Calculated properties

According to PBEsol, half-Heusler ScPtSb (space group F-43m) (remark: without LO-TO splitting) has an ω_max(Γ) of 229 cm-1.
According to PBE, magnesium germanium nitride (space group R3̄m) (remark: without LO-TO splitting) has an ω_max(Γ) of 653 cm-1.